Computed values

MgAg2Zn3 [C2/m] by r²SCAN => 400–700 nm absorption cross section per volume of a sphere in water in the small-particle limit 10 μm²/μm³, 700–1350 nm absorption cross section per volume of a sphere in water in the small-particle limit 2.4 μm²/μm³
Fe2H2Br7 [P1] by r²SCAN+U+rVV10 => V/N 27.2 Å³/atom
Zr6Pt7Ga16 [Fm-3m] by r²SCAN => incompressibility 135 GPa
Y3FeAl3Ge2 [P-62m] by r²SCAN => Fermi-level DOS projected onto Y 4d orbitals (per eV per Y atom) 0.091, Fermi-level DOS projected onto Fe 3d orbitals (per eV per Fe atom) 0.33, Fermi-level DOS projected onto Al 3p orbitals (per eV per Al atom) 0.029, Fermi-level DOS projected onto Ge 4s orbitals (per eV per Ge atom) 0.001, Fermi-level DOS projected onto Ge 4p orbitals (per eV per Ge atom) 0.039
Zr3Ti2Si3 [P63/mcm] by r²SCAN => electronic density of states at the Fermi level N(E_F) 0.40 per eV per atom
K4Ba2GeP4 [Cc] by HSE => calculated energy band gap 1.25 eV
Rb2NaNiF6 [I4/mmm] by r²SCAN+U => saturation magnetic polarisation J_s 0.081 T
NH4CH2O2N [Ibam] by r²SCAN+rVV10 => mean C Bader volume 3.8 Å³, mean H Bader volume 2.5 Å³, mean O Bader volume 16.1 Å³, mean N Bader volume 16.1 Å³
Hf2Ta3Ru [P63/mmc] by r²SCAN => reflectivity at 450 nm 52 %, reflectivity at 550 nm 62 %, reflectivity at 633 nm 64 %, reflectivity at 650 nm 64 %
PbCd2Ni2O6 [C2/m] by r²SCAN+U shifted to the HSE06 gap => static refractive index n(0) 2.23, electronic part of the relative permittivity (ε_el) 4.96, 589 nm refractive index 2.35, long-wavelength birefringence 0.044, optical anisotropy Δn (589 nm) 0.072, photon energy hν at the 1 per micron onset of direct absorption 2.73 eV
RuZnSn [I4/mmm] by r²SCAN => mean Bader charge on ruthenium atoms -0.66 e, mean Bader charge on zinc atoms 0.19 e, mean Bader charge on tin atoms 0.47 e
SrPdAgIn [R3m] by r²SCAN (remark: metallic, and in good metals electrons carry most of the heat) => B/G 2.27, longitudinal sound velocity v_L 3.37 km/s, shear wave velocity 1.77 km/s, Debye-averaged speed of sound 1.98 km/s, Debye temperature 201 K, glass limit of κ_lat 0.45 W/(m K)